## α-cristobalite SiO2(101) slab with single (Q3) silanols at a coverage of 4.9 nm⁻², O atom (in Cl3H2HfO3Zr; bonded to H and Hf; accepting an H bond from O) of the adsorbed product of the step Hf-O-H* + ZrCl4 → Hf-O-ZrCl3* + HCl (earlier: HfCl4 binds at O-H and loses Cl as HCl, then H2O replaces the grafted group's Cl with OH, releasing HCl (three times)), adsorbed at an areal density of 0.61/nm²
r2SCAN on r2SCAN+rVV10 geometries results
remark: the product may have lower forms
Bader atomic charge q(O) in the electronic ground state: -1.31 e
Bader charge on O in the core-hole state, including the charge of the hole: -0.77 e
gain in QTAIM electron population of the adsorbate due to the core hole (exaggerates the charge transfer): 0.15